DFT results

zinc-blende GaAs (F-43m), Si on As's site next to a vacancy of Ga, net spin 0 μB at charge -2 and 1 μB at charge -3; DD-r²SCAN (remark: the pair isn't bound at some charges); mass-weighted atomic displacement between the relaxed -2 and -3 charge states 2.15 amu^½ Å; maximum displacement of any atom between the q = -2 and q = -3 geometries 0.20 Å
rhombohedral perovskite lanthanum aluminate, Co incorporated on the Al sublattice, net spin 3 μB at charge -1 and 2 μB at charge -2; HISS; mass-weighted atomic displacement between the relaxed -1 and -2 charge states 2.24 amu^½ Å; maximum displacement of any atom between the q = -1 and q = -2 geometries 0.08 Å
β-gallium oxide (No. 12), O self-interstitial, net spin 1 μB at charge +1 and 0 μB at charge 0; DFT-HSE06; mass-weighted atomic displacement between the relaxed +1 and 0 charge states 3.29 amu^½ Å; maximum displacement of any atom between the q = +1 and q = 0 geometries 0.36 Å
monoclinic zirconia, N interstitial, net spin 0 μB at charge +1 and 1 μB at charge 0, in a metastable form at charge +1; DFT-r2SCAN (remark: one charge is never the lowest (negative U)); mass-weighted atomic displacement between the relaxed +1 and 0 charge states 6.48 amu^½ Å; maximum displacement of any atom between the q = +1 and q = 0 geometries 0.97 Å
4H-SiC (P63mc), P on C's site next to interstitial H, on the quasi-cubic site of C, net spin 1 μB at charge +1 and 0 μB at charge 0, in a metastable form at charge +1; DD-r²SCAN (remark: one charge is never the lowest (negative U)); mass-weighted atomic displacement between the relaxed +1 and 0 charge states 0.97 amu^½ Å; maximum displacement of any atom between the q = +1 and q = 0 geometries 0.17 Å
tetragonal strontium titanate (No. 140), Cr incorporated on the Ti sublattice, net spin 2 μB at charge 0 and 3 μB at charge -1; HISS (remark: depends on the cell's size; may include a distortion of the host itself); mass-weighted atomic displacement between the relaxed 0 and -1 charge states 2.32 amu^½ Å; maximum displacement of any atom between the q = 0 and q = -1 geometries 0.16 Å
hexagonal gallium nitride, P–Ga defect pair (P_N–Ga_i), net spin 0 μB at charge +3 and 1 μB at charge +2, in a metastable form at charge +3; DFT-r2SCAN (remark: one charge is never the lowest (negative U)); mass-weighted atomic displacement between the relaxed +3 and +2 charge states 4.10 amu^½ Å; maximum displacement of any atom between the q = +3 and q = +2 geometries 0.31 Å
monoclinic hafnium oxide (No. 14), Si–vacancy defect pair (Si_Hf–Vac_O), on the O site with 3 Hf neighbours at a mean 2.08 Å, net spin 1 μB at charge +1 and 0 μB at charge 0, in a metastable form at charge +1; DFT-HSE06 (remark: one charge is never the lowest (negative U)); mass-weighted atomic displacement between the relaxed +1 and 0 charge states 3.51 amu^½ Å; maximum displacement of any atom between the q = +1 and q = 0 geometries 0.38 Å
alpha-alumina, Bi incorporated on the Al sublattice, net spin 0 μB at charge 0 and 1 μB at charge -1; DD-r²SCAN; mass-weighted atomic displacement between the relaxed 0 and -1 charge states 3.93 amu^½ Å; maximum displacement of any atom between the q = 0 and q = -1 geometries 0.25 Å
Zn_Hf near the a-HfO2/a-InGa3Zn2O8 interface, 1.0 Å into the amorphous HfO2 from interface 1, at a site bonded to 5 O; DFT-HSE06 (remark: one site in one model; involves a charge at which the stack's own anions bond to each other; not converged with the cell's size; this method missed its lab check; includes rebonding); ΔQ between the relaxed geometries of charge states 0 and -2 14.8 amu^½ Å
interstitial H near the interface of pseudomorphic Al0.5Ga0.5N on GaN(0001), 5.3 Å into the GaN from interface 1, the Ga face, (0001), of GaN against Al0.5Ga0.5N, bonded to 1 N at charge +1, bonded to 3 Ga at charge -1; DFT-HSE06 (remark: one site in one model; one charge is only metastable; its depth differs with its charge; this method missed its lab check; includes rebonding); ΔQ between the relaxed geometries of charge states +1 and 0 7.5 amu^½ Å
magnesium oxide (No. 225), Co incorporated on the Mg sublattice, net spin 2 μB at charge +1 and 3 μB at charge 0, in a metastable form at charge +1; HISS (remark: a lower electronic state was found); mass-weighted atomic displacement between the relaxed +1 and 0 charge states 1.64 amu^½ Å; maximum displacement of any atom between the q = +1 and q = 0 geometries 0.18 Å
cassiterite (tin dioxide), Mg incorporated on the Sn sublattice, net spin 2 μB at charge 0 and 1 μB at charge -1; DD-r²SCAN; mass-weighted atomic displacement between the relaxed 0 and -1 charge states 3.15 amu^½ Å; maximum displacement of any atom between the q = 0 and q = -1 geometries 0.18 Å
bixbyite yttrium oxide, Mn incorporated on the Y sublattice, on the Y site with 6 O neighbours at a mean 2.28 Å, net spin 4 μB at charge +2 and 3 μB at charge +1; DD-r²SCAN (remark: the same atoms are lower as another defect); mass-weighted atomic displacement between the relaxed +2 and +1 charge states 2.88 amu^½ Å; maximum displacement of any atom between the q = +2 and q = +1 geometries 0.20 Å
alpha-quartz silica (No. 154), F–Mg defect pair (F_O–Mg_Si), net spin 1 μB at charge +2 and 0 μB at charge +1; DD-r²SCAN (remark: it has rearranged away from the named sites); mass-weighted atomic displacement between the relaxed +2 and +1 charge states 2.52 amu^½ Å; maximum displacement of any atom between the q = +2 and q = +1 geometries 0.31 Å
sphalerite-type cadmium telluride, F incorporated on the Te sublattice, net spin 1 μB at charge 0 and 0 μB at charge -1; DFT-HSE06 (remark: one charge is never the lowest (negative U); it has rearranged away from the named sites); mass-weighted atomic displacement between the relaxed 0 and -1 charge states 8.68 amu^½ Å; maximum displacement of any atom between the q = 0 and q = -1 geometries 0.48 Å